HSE run on Y2S2Se [Immm] finished: theoretical minimum vertical band gap = 3.174 eV
TPSS run on monoclinic In2S3 [Cm], sheet, 2-layer slab finished: theoretical minimum vertical band gap = 1.748 eV; vs experimental value: bulk In2S3 (β, I41/amd): smallest direct gap = 2.03 eV (300 K, optical)
HSE06+D3 run on monoclinic Sc2BiSbTe6 [Pm], sheet, 1 monolayer finished: theoretical minimum vertical band gap = 1.594 eV
TM run on BaZnTiSe4, (100) film, ~12 Å thick, indexed on the ordered crystal's axes, outermost Se replaced by Te finished: theoretical minimum vertical band gap = 1.588 eV
TM run on Lu2CCl2 [R-3m], sheet, 1 layer finished: theoretical minimum vertical band gap = 1.068 eV
r²SCAN run on antifluorite Mg2Ge(110), film 9.0 angstroms in thickness finished: theoretical minimum vertical band gap = 0.614 eV; vs experimental value: bulk Mg2Ge (antifluorite, Fm-3m): smallest direct gap = 1.64 eV (E0 transition at k = 0, tentative assignment, electroreflectance)
HSE run on hexagonal Ba2AuCuAs2(11-20) [P-6m2], film 11.0 angstroms in thickness finished: theoretical minimum vertical band gap = 0.523 eV
HSE run on monoclinic Ge5Si(110) [C2/m], H-terminated 7.6 Å slab finished: theoretical minimum vertical band gap = 2.508 eV, E_surf with the bulk solid and H2 molecules as reference states = 0.335 J m⁻²
HSE run on monoclinic CdGeO3(001) [C2/c], film 10.5 angstroms in thickness finished: theoretical minimum vertical band gap = 2.943 eV
HSE run on rhombohedral ordered Cd0.8Zn0.2Se(11-20) [R3m], film 4.2 angstroms in thickness finished: theoretical minimum vertical band gap = 2.848 eV
HSE run on orthorhombic Bi3InSe6(100) [Cmc21], film 11.5 angstroms in thickness finished: theoretical minimum vertical band gap = 2.252 eV
HSE06+D3 run on rhombohedral InS [R-3m], sheet, 2-layer slab finished: theoretical minimum vertical band gap = 2.243 eV, hole effective mass m_h* harmonically averaged over directions = 6.048 m0; vs experimental value: bulk InS (β, orthorhombic): smallest direct gap = 2.58 eV
HSE06@PBE run on rhombohedral ordered Cd0.5Hg0.5S(11-20) [R3m], film 6.2 angstroms in thickness finished: theoretical minimum vertical band gap = 2.145 eV
HSEsol run on tetragonal Zn2GaPN4(100) [I-4], film 11.1 angstroms in thickness finished: theoretical minimum vertical band gap = 1.938 eV
GGA-PBEsol run on Cd4HgS3Te2 [Cm], (010) surface, 4.3 Å film finished: theoretical minimum vertical band gap = 1.930 eV
HSE run on B1 KBr(001), film 19.7 angstroms in thickness finished: theoretical minimum vertical band gap = 5.502 eV; vs experimental value: bulk KBr (rock-salt, Fm-3m): band gap = 7.5 eV (approximate)